First-principles data

Calculations on cubic LiScPdGe [F-43m] with DFT-PBEsol yield a birefringence n_∥ − n_⊥ relative to the optic axis of 0.000.
Calculations on cubic HfTi3Ni4Si4 [P-43m] with DFT-PBEsol yield a birefringence n_∥ − n_⊥ relative to the optic axis of 0.000.
With DFT-PBEsol, we obtain for cubic Ti4Rh4As3P [P-43m] a birefringence n_∥ − n_⊥ relative to the optic axis of 0.000.
With r2SCAN+D3(BJ)-ATM, we obtain for cubic Zr4Au4Al3Ga [P-43m] a birefringence n_∥ − n_⊥ relative to the optic axis of 0.000.